Simulation summary

r²SCAN run on W3Re2B4C3 (No. 156) finished: net magnetization = 0.0 μB/atom
HSE run on Be4P2Te (No. 156) finished: net magnetization = 0.0 μB/atom
r²SCAN+rVV10 run on IrSbSe (No. 31) finished: net magnetization = 0.0 μB/atom
r²SCAN run on CuBe2GaSe4 (No. 82) finished: net magnetization = 0.0 μB/atom
HSE06+D3 run on NaPS2 (C2/c) finished: net magnetization = 0.0 μB/atom
r²SCAN+D4 run on GeTe3I2 (No. 164) finished: net magnetization = 0.0 μB/atom
GGA-PBEsol run on YCd3 (No. 225) finished: net magnetization = 0.0 μB/atom
GGA-PBE run on LaYTe (No. 139) finished: net magnetization = 0.0 μB/atom
r²SCAN run on Cs2UO4 (No. 139) finished: net magnetization = 0.0 μB/atom
r²SCAN run on Re4Pt3 (No. 123) finished: net magnetization = 0.0 μB/atom
r²SCAN run on MnCu2P2 (No. 115) (remark: the magnetic order is undecided) finished: net magnetization = 0.0 μB/atom
r²SCAN+rVV10 run on TaNb5Te4 (No. 65) finished: net magnetization = 0.0 μB/atom